crystal; system; functional; remark; intensity-weighted mean harmonic frequency [cm⁻¹]
α-cristobalite SiO2(101) with 4.9 single silanols per nm²; "band of the Si-O stretch of OH bonded to Si (mixed with the bend of OH bonded to Si; motion of the slab's own bonds; the lower in wavenumber of 2 such; 2 modes per cell) at the reacting site before the step O-MoOCl3* + NH3 → O-MoOCl2(NH2)* + HCl (earlier: MoOCl4 binds at O-H and loses Cl as HCl), 1.6 nm² cell"; r2SCAN+rVV10; "such values missed their lab check in r2SCAN+rVV10; less sure, as it couples to atoms that were held"; 888